First-principles data

r2SCAN meta-GGA gives Ni5Ge2Si (space group I4/mmm, #139) a density of 7.34 g/cm³, an energy above competing phases of 260 meV/atom, a cohesive energy of 4.57 eV/atom and a states at Fermi level of 0.63 per eV per atom.
r²SCAN+rVV10 gives CuInZrS3 (space group Cmcm, #63) a density of 4.92 g/cm³, an energy above competing phases of 24 meV/atom and a cohesive energy of 4.78 eV/atom.
r2SCAN meta-GGA gives Ba3AgCdS3F3 (space group Pmm2, #25) a density of 5.22 g/cm³, an energy above competing phases of 38 meV/atom and a cohesive energy of 4.48 eV/atom.
r2SCAN meta-GGA gives LiSc8(NH)(NH2)3F20 (space group P1, #1) a density of 2.78 g/cm³, an energy above competing phases of 29 meV/atom and a cohesive energy of 5.26 eV/atom.
r²SCAN+rVV10 predicts that Mg2Hg8SeS9 (space group P1, #1) has a density of 7.27 g/cm³, an energy above competing phases of 44 meV/atom and a cohesive energy of 2.49 eV/atom.
r²SCAN+rVV10 predicts that BaCu2O2 (space group I41/amd, #141) has a density of 6.08 g/cm³, an energy above competing phases of 7 meV/atom and a cohesive energy of 4.76 eV/atom.
r2SCAN meta-GGA predicts that K6HgPt(HSO3)2(SO3)2Cl4 (space group P1, #1) has a density of 3.17 g/cm³ and a cohesive energy of 3.78 eV/atom.
r2SCAN meta-GGA predicts that VTcSi4 (space group P6422, #181) has a density of 5.76 g/cm³, an energy above competing phases of -2 meV/atom and a cohesive energy of 5.43 eV/atom.
r2SCAN meta-GGA predicts that Tl31Ga(P2O7)8 (space group P3, #143) (spin-paired calculation) has a density of 7.42 g/cm³ and a cohesive energy of 4.47 eV/atom.
r2SCAN meta-GGA predicts that PrNiSn3 (space group Cmmm, #65) has a density of 7.70 g/cm³, an energy above competing phases of -32 meV/atom and a states at Fermi level of 0.28 per eV per atom.
HSEsol predicts that Cs24Sn7As2Te22Se (space group P1) (no spin) has a density of 4.63 g/cm³.
GGA-PBEsol gives Zr2CuZn2Al (space group C2/m) a density of 6.99 g/cm³, an energy above competing phases of 21 meV/atom and a states at Fermi level of 0.77 per eV per atom.
r2SCAN meta-GGA predicts that Tl2InCr2HfSe8 (space group C2/m) has a density of 6.24 g/cm³, an energy above competing phases of 54 meV/atom, a cohesive energy of 3.70 eV/atom and a states at Fermi level of 0.44 per eV per atom.
r2SCAN meta-GGA gives YPaAs3 (space group P4/nmm, #129) a density of 7.89 g/cm³, an energy above competing phases of 52 meV/atom, a cohesive energy of 5.13 eV/atom and a states at Fermi level of 0.56 per eV per atom.
r2SCAN meta-GGA predicts that Ca2MgCu2 (space group Immm, #71) has a density of 3.36 g/cm³, a cohesive energy of 2.83 eV/atom and a states at Fermi level of 0.594 per eV per atom.
r²SCAN+rVV10 gives 1T-HfS2 (space group P-3m1) a density of 6.00 g/cm³, an energy above competing phases of -87 meV/atom and a cohesive energy of 6.09 eV/atom. In experiments on it, the density is 6.03 g/cm³ (hexagonal, theoretical density).